Computed values

r2SCAN meta-GGA gives the aluminum vanadium oxide AlVO4 in P-1 a density of 3.33 g/cm³, an energy above competing phases of -36 meV/atom and a cohesive energy of 6.13 eV/atom.

r2SCAN meta-GGA predicts that LiMg2Pd3Sb3 in Imm2 has a density of 6.70 g/cm³, an energy above competing phases of 14 meV/atom, a cohesive energy of 3.41 eV/atom and a states at Fermi level of 0.41 per eV per atom.

r2SCAN+rVV10 predicts that NaLi2Cu2S3 in R-3m has a density of 3.40 g/cm³, an energy above competing phases of 16 meV/atom, a cohesive energy of 3.68 eV/atom and a states at Fermi level of 0.37 per eV per atom.

r2SCAN meta-GGA predicts that MgAu5 intermetallic in Cmmm has a density of 16.07 g/cm³, an energy above competing phases of 4 meV/atom, a cohesive energy of 3.41 eV/atom and a states at Fermi level of 0.28 per eV per atom.

r2SCAN meta-GGA predicts that the lithium calcium gold phosphide LiCa2AuP2 in Pnma has a density of 4.77 g/cm³, an energy above competing phases of 33 meV/atom and a cohesive energy of 3.73 eV/atom.

DFT (PBE) predicts that RhSeI in P63mc has a density of 6.18 g/cm³, an energy above competing phases of 60 meV/atom and a cohesive energy of 3.52 eV/atom.

r2SCAN+rVV10 predicts that the lithium aluminum chloride Li3AlCl6 in R3 has a density of 1.83 g/cm³, an energy above competing phases of 49 meV/atom and a cohesive energy of 3.62 eV/atom.

r2SCAN meta-GGA predicts that C15 CaAl2 in Fd-3m has a density of 2.46 g/cm³, an energy above competing phases of -31 meV/atom, a cohesive energy of 3.45 eV/atom and a states at Fermi level of 0.41 per eV per atom. In the lab, it shows a density of 2.405 g/cm³ (X-ray density).

r2SCAN+rVV10 gives Sc3Ta3O2Se10 in P-1 a density of 6.12 g/cm³, an energy above competing phases of 109 meV/atom and a cohesive energy of 5.48 eV/atom.

r2SCAN+rVV10 gives Li2TiTeO6 in Pnn2 a density of 4.59 g/cm³, an energy above competing phases of -18 meV/atom and a cohesive energy of 5.02 eV/atom.

r2SCAN meta-GGA predicts that the barium sulfide BaS2 in I4/mcm has a density of 4.02 g/cm³, an energy above competing phases of 31 meV/atom and a cohesive energy of 4.29 eV/atom. When BaS2 (YbS2 type, C2/c) is measured, the density is 3.84 g/cm³ (single crystal, X-ray density, X-ray diffraction).

r2SCAN meta-GGA predicts that the scandium iridium phosphide ScIr2P2 in P-3m1 has a density of 10.21 g/cm³, an energy above competing phases of 67 meV/atom, a cohesive energy of 6.00 eV/atom and a states at Fermi level of 0.44 per eV per atom.

r2SCAN meta-GGA gives PtCu4Al2 intermetallic in I4/mmm a density of 9.39 g/cm³, an energy above competing phases of 77 meV/atom, a cohesive energy of 4.43 eV/atom and a states at Fermi level of 0.30 per eV per atom.

DFT (PBE) predicts that Ti6Ru5Cu3 intermetallic in P4/mmm has a density of 8.18 g/cm³, an energy above competing phases of 31 meV/atom, a cohesive energy of 5.97 eV/atom and a states at Fermi level of 0.57 per eV per atom.

r2SCAN meta-GGA gives NaAsP2Se6 in R3 a density of 3.96 g/cm³, an energy above competing phases of -22 meV/atom and a cohesive energy of 2.94 eV/atom.

r2SCAN meta-GGA gives cubic perovskite BaNbO3 in Pm-3m a density of 6.70 g/cm³, an energy above competing phases of -23 meV/atom and a cohesive energy of 6.51 eV/atom.

r2SCAN meta-GGA predicts that the thorium cadmium carbide Th3Cd2C in P4132 has a density of 10.59 g/cm³, an energy above competing phases of 80 meV/atom, a cohesive energy of 4.82 eV/atom and a states at Fermi level of 0.71 per eV per atom.

r2SCAN+rVV10 predicts that Cr2S3 in C2/m has a density of 3.83 g/cm³, an energy above competing phases of 42 meV/atom and a cohesive energy of 4.36 eV/atom. As measured, Cr2S3 (phase not stated) has a cohesive energy of 4.05 eV per atom (heats of formation). As measured, Cr2S3 (rhombohedral, R-3) has a density of 3.77 g/cm³.

r2SCAN meta-GGA gives Ti2PN in P63/mmc a density of 4.81 g/cm³, an energy above competing phases of 59 meV/atom, a cohesive energy of 5.96 eV/atom and a states at Fermi level of 0.21 per eV per atom.

r2SCAN+rVV10 gives CaCu in P63/mmc a density of 3.29 g/cm³, an energy above competing phases of 13 meV/atom, a cohesive energy of 3.24 eV/atom and a states at Fermi level of 0.50 per eV per atom. Measurements on CaCu (α, Pnma) find a density of 3.52 g/cm³ (X-ray diffraction).

r2SCAN meta-GGA predicts that the sodium barium cobalt hydride NaBaCoH6 in P63mc has a density of 3.66 g/cm³, an energy above competing phases of 20 meV/atom and a cohesive energy of 2.86 eV/atom.

r2SCAN meta-GGA predicts that Sr(N3)2 in C2/m has a density of 2.78 g/cm³ and a cohesive energy of 4.55 eV/atom. As measured, Sr(N3)2 (Fddd) has a density of 2.73 g/cm³.

r2SCAN+rVV10 gives Li8BaAu intermetallic in P-3m1 a density of 2.75 g/cm³, a cohesive energy of 1.98 eV/atom and a states at Fermi level of 0.396 per eV per atom.

r2SCAN meta-GGA predicts that rock-salt SnSe has a density of 6.03 g/cm³, an energy above competing phases of 45 meV/atom, a cohesive energy of 3.30 eV/atom and a states at Fermi level of 0.01 per eV per atom. When SnSe (Pnma) is measured, the cohesive energy is 619 kJ/mol (heats of formation). When SnSe (orthorhombic, Pnma) is measured, the density is 6.179 g/cm³ (300 K).

r2SCAN+rVV10 predicts that the thallium aluminum selenide TlAlSe2 in I4/mcm has a density of 6.25 g/cm³, an energy above competing phases of -71 meV/atom and a cohesive energy of 3.75 eV/atom.

r2SCAN meta-GGA predicts that NaMo6Se2S6 in R-3 (spin polarization neglected) has a density of 5.44 g/cm³, a cohesive energy of 4.66 eV/atom and a states at Fermi level of 0.712 per eV per atom.

r2SCAN meta-GGA predicts that the magnesium indium selenide MgIn2Se4 in P21/m has a density of 4.80 g/cm³, an energy above competing phases of 26 meV/atom and a cohesive energy of 3.28 eV/atom.

r2SCAN+rVV10 predicts that TaSiAs in P4/nmm has a density of 9.84 g/cm³, an energy above competing phases of -50 meV/atom, a cohesive energy of 5.98 eV/atom and a states at Fermi level of 0.24 per eV per atom.

r2SCAN meta-GGA predicts that K3PtH6 in Cmmm has a density of 3.30 g/cm³, an energy above competing phases of 11 meV/atom and a cohesive energy of 2.66 eV/atom.

r2SCAN meta-GGA gives BaCuTeF in P4/nmm a density of 6.27 g/cm³, an energy above competing phases of -10 meV/atom and a cohesive energy of 4.41 eV/atom.

r2SCAN+rVV10 predicts that KLaSe2 in R-3m has a density of 4.38 g/cm³, an energy above competing phases of -104 meV/atom and a cohesive energy of 4.74 eV/atom.

r2SCAN meta-GGA predicts that YbCuSb2 in P4/nmm has a density of 8.75 g/cm³, an energy above competing phases of -16 meV/atom, a cohesive energy of 3.37 eV/atom and a states at Fermi level of 0.60 per eV per atom.